First-principles data

We ran PET-OMAD-S (machine-learned potential) on BeGa2Te3Se [P1, no. 1] and found that its shear modulus (Hill average) is 25.20 GPa, its Young's modulus (Hill average) is 62.02 GPa, its highest zone-centre vibration of the computed cell is 475.8 cm⁻¹, its Poisson's ratio (Hill average) is 0.230, its longitudinal speed of sound in a polycrystal is 3.616 km/s and its transverse speed of sound in a polycrystal is 2.140 km/s.
We ran SevenNet-0 (machine-learned potential) on MgSc2SeS2Te [P1] and found that its shear modulus (Hill average) is 9.60 GPa, its Young's modulus (Hill average) is 25.10 GPa, its Poisson's ratio (Hill average) is 0.307, its longitudinal speed of sound in a polycrystal is 3.366 km/s, its transverse speed of sound in a polycrystal is 1.777 km/s and its elastic Debye temperature is 190.3 K.
When ordered CuS0.5Te0.5 [P-4m2, no. 115] is calculated with PET-OMat-S (machine-learned potential), the shear modulus (Hill average) is 13.88 GPa, the Young's modulus (Hill average) is 39.08 GPa, the elastic constant C11 is 82.13 GPa, the elastic constant C12 is 58.38 GPa, the elastic constant C13 is 68.54 GPa and the elastic constant C33 is 90.92 GPa.
When HfTiRuZn [I4/mmm, no. 139] is calculated with PET-MAD-S 1.6 (machine-learned potential), the shear modulus (Hill average) is 52.14 GPa, the Young's modulus (Hill average) is 139.0 GPa, the elastic constant C11 is 210.6 GPa, the elastic constant C12 is 99.00 GPa, the elastic constant C13 is 116.3 GPa and the elastic constant C33 is 164.6 GPa.
When MgRuRhSi [F-43m, no. 216] is calculated with SevenNet-0 (machine-learned potential), the shear modulus (Hill average) is 57.03 GPa, the Young's modulus (Hill average) is 157.0 GPa, the elastic constant C11 is 306.5 GPa, the elastic constant C12 is 164.2 GPa, the elastic constant C44 is 49.16 GPa and the Poisson's ratio (Hill average) is 0.376.
We ran GGA-PBEsol on KLaSrF6 [P3] and found that its shear modulus (Hill average) is 30.10 GPa, its Young's modulus (Hill average) is 77.59 GPa, its elastic constant C11 is 100.2 GPa, its elastic constant C12 is 45.46 GPa and its elastic constant C13 is 35.69 GPa.
We ran PET-OMat-S (machine-learned potential) on Zr2CrAu [Fm-3m, no. 225] and found that its shear modulus (Hill average) is 26.99 GPa, its Young's modulus (Hill average) is 73.71 GPa, its elastic constant C11 is 114.9 GPa, its elastic constant C12 is 79.40 GPa, its elastic constant C44 is 35.74 GPa and its Poisson's ratio (Hill average) is 0.365.
We ran PET-MAD-S 1.6 (machine-learned potential) on AgCu2VSe4 [P-42m] and found that its shear modulus (Hill average) is 12.65 GPa, its Young's modulus (Hill average) is 33.25 GPa, its elastic constant C11 is 65.15 GPa, its elastic constant C12 is 15.39 GPa, its elastic constant C13 is 12.81 GPa and its elastic constant C33 is 56.47 GPa.
We ran PET-OMAD-S (machine-learned potential) on MgV2S2O4 [C2/m, no. 12] and found that its shear modulus (Hill average) is 19.28 GPa, its Young's modulus (Hill average) is 46.69 GPa, its highest zone-centre vibration of the computed cell is 873.7 cm⁻¹, its energy of mixing from MgV2O6 and MgV2S6 in the C2/m structure is 23.73 meV/atom, its Poisson's ratio (Hill average) is 0.211 and its longitudinal speed of sound in a polycrystal is 4.147 km/s.
When CdZn5Se3Te3 [P3m1, no. 156] is calculated with Stillinger-Weber (force field), the shear modulus (Hill average) is 27.98 GPa, the Young's modulus (Hill average) is 73.75 GPa, the elastic constant C11 is 113.3 GPa, the elastic constant C12 is 53.95 GPa, the elastic constant C13 is 43.07 GPa and the elastic constant C33 is 103.2 GPa.
When ordered Zn0.5Cd0.25Hg0.25S [P-42m, no. 111] is calculated with PET-OMat-S (machine-learned potential), the shear modulus (Hill average) is 24.18 GPa, the Young's modulus (Hill average) is 63.84 GPa, the highest zone-centre vibration of the computed cell is 288.8 cm⁻¹, the energy of mixing from Cd3HgS4 and Zn3HgS4 in the P-43m structure is 5.804 meV/atom, the Poisson's ratio (Hill average) is 0.320 and the longitudinal speed of sound in a polycrystal is 4.225 km/s.
We ran PET-MAD-S 1.6+D3(BJ) (machine-learned potential) on Ba2HFCl2 [P-4m2, no. 115] and found that its shear modulus (Hill average) is 19.53 GPa, its Young's modulus (Hill average) is 50.68 GPa, its elastic constant C11 is 76.62 GPa, its elastic constant C12 is 18.85 GPa, its elastic constant C13 is 33.44 GPa and its elastic constant C33 is 52.11 GPa.